Formula; Space group; Case; Functional; Remark; Result
Pd15AuIn4; P4/mmm; neutral In-on-Pd antisite (site 1 of 6), 40-atom cell; GGA-PBEsol; doubtful; density of electronic states g(E) within roughly 0.4 eV on either side of the Fermi level 0.724 states/eV per atom
rhombohedral InPd4Sc2Y; R-3m, no. 166; Hf_{Y} center, 1/4 substitution; HISS; -; density of electronic states g(E) within roughly 0.4 eV on either side of the Fermi level 0.423 states/eV per atom
Fe2Si; P-3m1; Al substituting for Si, 1 in 12; HSE12s; -; "density of electronic states g(E) within roughly 0.4 eV on either side of the Fermi level 0.343 states/eV per atom; spin polarisation in the vicinity of the Fermi level -42.30 %; total magnetization of the cell 59.41 Bohr magnetons; maximum local spin moment 3.124 Bohr magnetons"
cubic Al12Mo; Im-3, no. 204; W_{Mo} center, 1/4 substitution; HSE12s; doubtful; density of electronic states g(E) within roughly 0.4 eV on either side of the Fermi level 0.259 states/eV per atom
orthorhombic C3Ge2Si3; Amm2, no. 38; -; r²SCAN; -; density of electronic states g(E) within roughly 0.4 eV on either side of the Fermi level 0.106 states/eV per atom
monoclinic ordered LaSi0.125Ge0.875; Cm, no. 8; -; HSE03; -; "density of electronic states g(E) within roughly 0.4 eV on either side of the Fermi level 0.658 states/eV per atom; ΔE_mix vs. Cmcm LaGe and Cmcm LaSi 2.188 meV/atom"
hexagonal HfMoN3Zr; P63mc, no. 186; C_{N} center (next to 3 Hf and 3 Mo), 1/24 substitution; r²SCAN; -; density of electronic states g(E) within roughly 0.4 eV on either side of the Fermi level 0.441 states/eV per atom
Y2IrGa3; P63/mmc; Ge substituting for Ga, 1 in 18; r²SCAN+D3(BJ)-ATM+SOC; -; density of electronic states g(E) within roughly 0.4 eV on either side of the Fermi level 0.518 states/eV per atom
triclinic Al2As3Ga6N5; P1, no. 1; -; r²SCAN-L; -; density of electronic states g(E) within roughly 0.4 eV on either side of the Fermi level 0.048 states/eV per atom
monoclinic Cu5Ga7Sc; Cm, no. 8; Zn_{Ga} center (next to 4 Cu, 9 Ga and 1 Sc), 1/14 substitution; r²SCAN+SOC; -; density of electronic states g(E) within roughly 0.4 eV on either side of the Fermi level 0.243 states/eV per atom
rhombohedral silver gallium telluride; R3m, no. 160; V_{Te}× center (next to 1 Ag and 3 Ga), supercell of 28 atoms; HSE06; -; density of electronic states g(E) within roughly 0.4 eV on either side of the Fermi level 0.371 states/eV per atom
Zr4GaSnN2; P-6m2; neutral Zr-on-Ga antisite, 32-atom cell; r²SCAN-L; -; density of electronic states g(E) within roughly 0.4 eV on either side of the Fermi level 0.474 states/eV per atom
L12 AuCu3; Pm-3m, no. 221; Ru_{Cu} center, 1/24 substitution; HSE06; -; density of electronic states g(E) within roughly 0.4 eV on either side of the Fermi level 0.251 states/eV per atom
rhombohedral AuCo3Sb12; R-3, no. 148; -; GGA-PBEsol; -; density of electronic states g(E) within roughly 0.4 eV on either side of the Fermi level 0.433 states/eV per atom
monoclinic PtRu; C2/m, no. 12; Zn_{Pt} center, 1/18 substitution; BEEF-vdW; -; density of electronic states g(E) within roughly 0.4 eV on either side of the Fermi level 0.997 states/eV per atom
RuInPb; Imma; -; HSE06; -; "density of electronic states g(E) within roughly 0.4 eV on either side of the Fermi level 0.553 states/eV per atom; highest Gamma-point phonon wavenumber of the calculated cell 215.7 1/cm"